First-principles data

Within PBE, N$_{3}$NbTa$_{2}$ (Pmc2$_{1}$) (biaxially strained by +0.5% in the (100) plane) is found to have an average volume per atom of 12 Å3/atom.
InBSb2 (R3m) was studied in PBE, where its near-Fermi-level density of states (DOS, window half-width ≈ 0.2 eV) equals 0.212 states/eV per atom and its avg. Fermi velocity v$_{F}$ equals 4.597 10⁵ m/s.
wurtzite copper iodide (+2% uniaxial deformation along [0001]) was studied in PBE (remark: doubtful), where its total (electronic + ionic) dielectric constant equals 8. In experiments on unstrained CuI (phase not stated), the static permittivity is 6.5 (4 K).
Cd3ZnSe3Te (P3m1) was studied in r2SCAN, where its average volume per atom equals 29 Å3/atom.
Within PBE+D3(BJ), trigonal Se (P3221) (+3% uniaxial strain along [11-20], other dimensions held) is found to have a lowest ω$_{opt}$(Γ) (< 0 if imaginary) of 119.2 cm⁻¹.
S$_{3}$SeTaW (P3m1) was studied in TPSS, where its near-Fermi-level density of states (DOS, window half-width ≈ 0.2 eV) equals 0.423 states/eV per atom.
Within PBEsol, Cs2Pb2Cl3I3 (Pmm2) is found to have an orientationally averaged effective hole mass (harmonic average) of 0.255 m₀.
AuNiSi$_{4}$ (P4/mmm) (external pressure of 4.5 GPa) was studied in PBE (remark: doubtful), where its near-Fermi-level density of states (DOS, window half-width ≈ 0.2 eV) equals 0.369 states/eV per atom.
Within SevenNet-l3i5 (machine-learned potential), Ca4Te3Se (Pm-3m) is found to have an average volume per atom of 31 Å3/atom.
Ge$_{2}$O$_{8}$SiSn (Cmmm) (-0.5% uniaxial deformation along [100]) was studied in PBEsol, where its calculated lowest direct band-gap energy E$_{dir}$ equals 1.790 eV.
Nb$_{2}$O$_{5}$ (niobium(V) oxide) (I4/mmm) (external pressure of 1.5 GPa) was studied in rSCAN, where its calculated energy band gap equals 1.4 eV. Experimentally, Nb2O5 (amorphous) at ambient pressure has a band gap of 3.4 eV.
Within MS2, beta-quartz silicon dioxide (remark: doubtful) is found to have an orientationally averaged effective hole mass (harmonic average) of 2.837 m₀.
Within PBEsol, AlNi$_{8}$Ta$_{3}$ (R3m) is found to have an average volume per atom of 12 Å3/atom.
Within PBEsol, CuNi (P4/nmm) is found to have a magnetic moment of 0.2 μ_B/atom.
Cu$_{3}$Te$_{2}$ (P4mm) (biaxially strained by +3% in the (001) plane) was studied in PBEsol, where its near-Fermi-level density of states (DOS, window half-width ≈ 0.2 eV) equals 0.435 states/eV per atom, its total energy per atom referenced to zero strain equals 9.732 meV/atom and its mean in-plane stress σ$_{∥}$ (positive = tensile) equals 2.691 GPa.
hcp Nb (P63/mmc) was studied in PBE, where its volumetric mass density equals 8.294 g cm⁻³, its mean nearest-neighbour distance equals 2.866 Å, its unit-cell edge length a equals 2.866 Å, its lattice constant c equals 5.231 Å and its mean bond length between the Nb site and its 12 nearest neighbours equals 2.980 Å. In the lab, Nb (Im-3m) shows a density of 8.57 g/cm³ (at STP).
Within PBE, LiNaNbO$_{6}$Ta (R3) is found to have a unit-cell edge length a of 5.389 Å, a lattice constant c of 13.94 Å, a volumetric mass density of 5.682 g cm⁻³, a mean nearest-neighbour distance of 1.983 Å, a min. Ta–1NN distance of 1.916 Å and a longest Ta bond length in the first coordination shell of 2.111 Å.
AsGa$_{2}$P (R3m) was studied in LDA, where its c$_{13}$ equals 38.75 GPa, its c$_{33}$ equals 168.5 GPa, its c$_{44}$ equals 44.81 GPa, its Poisson's ratio (Voigt–Reuss–Hill average) equals 0.243, its empirically predicted hardness H$_{V}$ equals 7.646 GPa and its isotropic aggregate V$_{P}$ equals 5.518 km/s.
CCr$_{2}$N (P4/mmm) (external pressure of 8 GPa) was studied in PBEsol, where its magnetic moment equals 0.7 μ_B/atom.
Within LDA, Ge$_{2}$SSe (R$\bar{3}$m) (remark: without LO-TO splitting) is found to have a highest Γ-point phonon frequency of 208 cm⁻¹.
Within HSE06, Cu$_{3}$TaTe$_{4}$ (copper tantalum telluride) (P$\bar{4}$3m) is found to have a calculated energy band gap of 1.8 eV.
Cl$_{6}$CuFeK$_{2}$ (P4/mmm) was studied in PBEsol, where its magnetic moment equals 0.4 μ_B/atom.
4H-zinc sulphide (biaxially strained by -0.75% in the (0001) plane) was studied in PBEsol, where its total energy per atom referenced to zero strain equals 1.235 meV/atom and its mean in-plane stress σ$_{∥}$ (positive = tensile) equals -1.196 GPa.
Sb$_{2}$SiZn (P4/mmm) was studied in PBE+SOC, where its avg. Fermi velocity v$_{F}$ equals 10.03 10⁵ m/s.